Compound & Case & Method & Result \\
\hline
gaseous InCl2(NC4H8) & NC4H8: pyrrolidino & PBE0-D3(BJ) & coordination bond length In-Cl, central atom to ligand 2.311 Å; coordination bond length In-N, central atom to ligand 1.981 Å; central In atomic charge from intrinsic atomic orbitals 1.03 e; q(In) of the central atom from Bader analysis 1.61 e \\
gaseous InCl2(OH2)⁺ & singlet, cation of: aquadichloroindium & ωB97X-D3(BJ) & distance between the central In atom and a coordinating Cl atom 2.223 Å; indium–oxygen distance 2.204 Å; Cl-In-Cl bond angle 159 degrees; θ_Cl-In-O 101 degrees \\
gaseous InCl3 & - & PBE0-D3(BJ) & coordination bond length In-Cl, central atom to ligand 2.294 Å; central In atomic charge from intrinsic atomic orbitals 1.03 e; q(In) of the central atom from Bader analysis 1.63 e \\
gas-phase reaction between InCl$_3$ and SiH$_3$ yielding InCl$_2$ and SiH$_3$Cl by abstraction & - & ωB97X-D3(BJ) & R_In–Cl (reacting bond in reactant 1) 2.28 Å; Mayer bond order of the reacting In-Cl bond in the first reactant 1.06; Hirshfeld stockholder charge of the first reactant's indium atom 0.67 e \\